Simulation summary

With HSE06 hybrid DFT, we obtain for the complex formed by an oxygen-site vacancy and a niobium dopant on a hafnium site in monoclinic HfO2 (P21/c) (charge -3, spin 1, on the O site with 3 Hf at a mean 2.08 Å, about C1 symmetry, nucleus: O with 2 Hf at 1.99 to 2.06 Å and 1 Nb at 2.10 Å, 2.1 Å from the atom with the most spin) (remark: the ground state is unsure) an isotropic ¹⁷O hyperfine constant A_iso of 3.28 MHz, a uniaxial hyperfine constant b of the oxygen-17 nucleus (A∥ = a + 2b) of 1.49 MHz, a quadrupolar coupling constant χ of oxygen-17 of -1.22 MHz, a quadrupolar asymmetry parameter η_Q of 0.38, a net spin within the atom's Voronoi cell of 0.083 electrons and a s contribution to the site's PAW-sphere spin magnetisation of -0.001 electrons.
With HSE06 hybrid DFT, we obtain for an iridium dopant on an aluminum site in α-Al2O3 (R-3c) (charge -3, spin 1/2, about C1 symmetry, nucleus: O with 4 Al at 1.84 to 2.02 Å, 2.76 Å from the atom with the most spin) (remark: this charge is never the stable one) an isotropic ¹⁷O hyperfine constant A_iso of -77.3 MHz, a uniaxial hyperfine constant b of the oxygen-17 nucleus (A∥ = a + 2b) of -9.32 MHz, a quadrupolar coupling constant χ of oxygen-17 of 2.30 MHz, a quadrupolar asymmetry parameter η_Q of 0.19, a net spin within the atom's Voronoi cell of 0.080 electrons and a s contribution to the site's PAW-sphere spin magnetisation of 0.009 electrons.
Calculations on Nb on Zr's site next to Si on Zr's site in monoclinic ZrO2 (P21/c) (charge -1, spin 1, about C1 symmetry, nucleus: O with 3 Zr at 2.15 to 2.22 Å and 1 Nb at 2.30 Å, 2.3 Å from the atom with the most spin) with PBEsol on HSE06 geometries yield an isotropic ¹⁷O hyperfine constant A_iso of 2.08 MHz, a uniaxial hyperfine constant b of the oxygen-17 nucleus (A∥ = a + 2b) of 1.00 MHz, a quadrupolar coupling constant χ of oxygen-17 of -1.49 MHz and a net spin within the atom's Voronoi cell of 0.043 electrons.